Computed values

orthorhombic AgHg2BS4 (space group Pmn2_1) was studied in DFT-r2SCAN, where its bulk modulus B equals 67 GPa.

Within DFT-r2SCAN, FeSi-type CrSi (without spin polarization) is found to have a bulk modulus B of 221 GPa.

Within DFT-r2SCAN, tetragonal MnPt2 (space group I4_1/amd) is found to have a bulk modulus B of 206 GPa.

Within r²SCAN+rVV10, SbAs3Te6 (space group P21/m) is found to have a bulk modulus B of 25 GPa.

Within DFT-r2SCAN, trigonal MgAs2O6 (space group P-31m) is found to have a bulk modulus B of 152 GPa.

tetragonal HfPd15Sn4 (space group P4/mmm) was studied in r²SCAN+rVV10, where its bulk modulus B equals 181 GPa.

Within DFT-r2SCAN, Sr5V3O13 (space group P63/m) is found to have a bulk modulus B of 74 GPa.

orthorhombic MnFe6Si (space group Cmmm) was studied in DFT-r2SCAN, where its bulk modulus B equals 163 GPa.

rhombohedral Ag3Al5 (space group R3m) was studied in DFT-r2SCAN, where its bulk modulus B equals 100 GPa.

tetragonal Co8Ge (space group I4/mmm) was studied in DFT-PBEsol, where its bulk modulus B equals 228 GPa.

Within DFT-r2SCAN, CdAu2GeS4 (space group Pna21) is found to have a bulk modulus B of 23 GPa.

monoclinic La2Ru2Si2C (space group C2/m) was studied in DFT-r2SCAN, where its bulk modulus B equals 106 GPa.